formula; symmetry; system; method; volume [Å³ per atom]
Ti₃TaSi₄; No. 47; -; GGA-PBEsol; 14.5
butter of arsenic; No. 148; under 1 GPa pressure; optB88-vdW; 26.0